{"formula": "low-density amorphous InGaZnO4 (5.53 g/cm³)", "case": "In atom (bonded to 4 O; to 5 O without the defect; 2.51 Å from the defect) at an O vacancy holding one H (charge -1; as H on metal; the missing O was bonded to 4 In; nearest metals In at 1.9 Å, In at 2.0 Å, In at 2.5 Å, In at 2.7 Å and Ga at 3.6 Å)", "xc": "r²SCAN", "remark": "not checked against measurements; a learned potential made the glass; metals trap two of the electrons, and in HSE06 such forms are almost never as stable as charge +1; includes a lasting rearrangement of the glass; without the cell's charged background, about 0.2 eV higher per unit of positive charge; with the core hole its sign may differ", "ΔE_B(In 1s, initial state) with respect to the pristine-film In average [eV]": 0.17, "In 1s BE shift (initial state only, same atom, defective minus pristine) [eV]": 0.24}